| compound | space group | method | density of states within about 0.2 eV of the Fermi level [states/eV per atom] |
|---|---|---|---|
| ZrNbO4 | R-3m | PBEsol | 0.911 |